Computed values

Crystal  Space group  Functional  Remark  Result
gadolinium oxyhydride  F-43m, cubic  PBE  -  E_form -2.22 eV atom⁻¹
Tl3MgOF5  I4mm  HSE06  -  computed bandgap 3.43 eV
Sc2Ni2GeTe  R3m, rhombohedral  r2SCAN  -  volume 17.7 A^3/atom
calcium superoxide  C2/m, monoclinic  r2SCAN  the magnetic order is undecided  total magnetic moment per atom 0.40 Bohr magnetons per atom